rMGGAC predicts that orthorhombic Rh3AgCu2Al2 (space group Pmmm, no. 47) has a density of electronic states g(E) within roughly 0.2 eV on either side of the Fermi level of 0.371 states/eV per atom.
WC gives Ti2AlC MAX phase (+2% uniaxial strain along [0001], other dimensions held) a density of electronic states g(E) within roughly 0.2 eV on either side of the Fermi level of 0.360 states/eV per atom.
revTPSS gives NaLiRu2O6 (space group C2) a density of electronic states g(E) within roughly 0.2 eV on either side of the Fermi level of 0.407 states/eV per atom.
WC predicts that TiAg3 (space group P4/nmm) has a density of electronic states g(E) within roughly 0.2 eV on either side of the Fermi level of 0.356 states/eV per atom.
PBEsol predicts that tetragonal RhPdAs (space group P4/nmm, no. 129) (+0.8% uniaxial strain along [100]) has a density of electronic states g(E) within roughly 0.2 eV on either side of the Fermi level of 0.148 states/eV per atom, an E_strained − E_unstrained of 0.414 meV per atom and a uniaxial stress (+ tensile, − compressive) of 1.111 GPa.
PBEsol+SOC predicts that trigonal Eu2O2Se (space group P-3m1, no. 164) (on the lattice of Eu2O2S) has a density of electronic states g(E) within roughly 0.2 eV on either side of the Fermi level of 1.759 states/eV per atom, a largest local spin magnetic moment μ_spin of 6.038 Bohr magnetons and a maximum on-site orbital magnetic moment (absolute value) of 0.900 Bohr magnetons.
rev-vdW-DF2 predicts that rhombohedral Sn2PSe2 (space group R-3m, no. 166) (+1.6% uniaxial strain along [11-20], other dimensions held) has a density of electronic states g(E) within roughly 0.2 eV on either side of the Fermi level of 0.264 states/eV per atom, an E_strained − E_unstrained of 1.979 meV per atom and a uniaxial stress (+ tensile, − compressive) of 1.566 GPa.
r2SCAN predicts that LaGaAsBi (space group C2221) (remark: doubtful) has a density of electronic states g(E) within roughly 0.2 eV on either side of the Fermi level of 0.030 states/eV per atom.
r2SCAN predicts that rhombohedral Bi2Se3 (space group R-3m, no. 166) (remark: doubtful: the average over energy may be far from the value at the Fermi level itself, and can even change the other way) has a density of electronic states g(E) within roughly 0.2 eV on either side of the Fermi level of 0.201 states/eV per atom.
r²SCAN+D3(BJ) gives orthorhombic Ca2Pd2Zn (space group Immm, no. 71) a density of electronic states g(E) within roughly 0.2 eV on either side of the Fermi level of 0.393 states/eV per atom.
TM predicts that orthorhombic Pt5Zn3 (space group Cmmm, no. 65) (+2% uniaxial strain along [001], other dimensions held) has a density of electronic states g(E) within roughly 0.2 eV on either side of the Fermi level of 0.534 states/eV per atom.
HSE06 gives trigonal Ta3V2CN4 (space group P3m1, no. 156) a density of electronic states g(E) within roughly 0.2 eV on either side of the Fermi level of 0.219 states/eV per atom.
PBEsol gives La2Ag3Ni (space group Pmm2) a density of electronic states g(E) within roughly 0.2 eV on either side of the Fermi level of 0.774 states/eV per atom.
optB86b-vdW predicts that Pt2Zn4AlSi (space group P-6m2) has a density of electronic states g(E) within roughly 0.2 eV on either side of the Fermi level of 0.161 states/eV per atom.
PBEsol gives Hf3Ru2Fe (space group P4/mmm) (at 12 GPa) a density of electronic states g(E) within roughly 0.2 eV on either side of the Fermi level of 0.308 states/eV per atom, a spin polarization near the Fermi level of 21.25 % and a largest local spin magnetic moment μ_spin of 0.289 Bohr magnetons.
HSE06 predicts that tetragonal NbCo3Al2 (space group P4/mmm, no. 123) has a density of electronic states g(E) within roughly 0.2 eV on either side of the Fermi level of 0.334 states/eV per atom.